formula  space group  system  functional  result
Cs₂NaCoF₆  C2/m  -  r2SCAN+U  volume per atom 17.0 Å³ per atom
BaLaCuS₃  Pnma  electrons in the conduction band  HSE06 + spin-orbit coupling  absolute Seebeck coefficient S(T = 600 K) at doping level N = 1e+18 cm⁻³ -556 μV/K; absolute Seebeck coefficient S(T = 600 K) at doping level N = 1e+19 cm⁻³ -359 μV/K; absolute Seebeck coefficient S(T = 600 K) at doping level N = 1e+20 cm⁻³ -170 μV/K; absolute Seebeck coefficient S(T = 600 K) at doping level N = 1e+21 cm⁻³ -37 μV/K